{"formula": "Ta3Ru4Ga", "sg": "C2/m, monoclinic", "xc": "HSE", "average DOS within approximately ±0.4 eV of the Fermi level [states/eV per atom]": 0.455}